DFT results

am-InGaZnO4, O atom (bonded to 1 In, 1 Ga and 1 Zn; 3.45 Å from the defect) at an O vacancy (charge 0; the missing O was bonded to 2 In and 2 Zn; nearest metals In at 1.4 Å, Zn at 1.8 Å, In at 2.4 Å, Zn at 2.8 Å and In at 3.8 Å) | r2SCAN (remark: such values missed their lab check; a learned potential made the glass) | electric quadrupole coupling constant C_Q of the O-17 nucleus: 5.73 MHz | electric field gradient asymmetry parameter: 0.64
amorphous In-Ga-Zn oxide (In:Ga:Zn = 1:3:2), O atom (bonded to 1 In, 1 Ga and 2 Zn at 1.94 to 2.19 Å) (the lower in coupling of 2 such), defect-free, quenched sample 3 | HSE06 on r2SCAN geometries (remark: such values missed their lab check; a learned potential made the glass) | electric quadrupole coupling constant C_Q of the O-17 nucleus: 1.47 MHz